Calculated properties

S segregated at the Σ9 (221)[1-10] symmetric tilt grain boundary in fcc Cu, 0.77 nm² per solute atom by DFT (r2SCAN) (remark: only its sign was checked against measurements) → Rice-Wang change in the work of separation per solute atom (negative if embrittling) (solute left where the cleavage finds it) -1.47 eV, change in the work of separation per area (solute left where the cleavage finds it) -0.31 J/m²
W solute at the Σ5(310)[001] STGB in bcc Mo, 0.78 nm² per solute atom by DFT (r2SCAN) (remark: only its sign was checked against measurements) → Rice-Wang change in the work of separation per solute atom (negative if embrittling) (solute at its most stable site on either fracture surface) -0.02 eV, change in the work of separation per area (solute at its most stable site on either fracture surface) 0.00 J/m²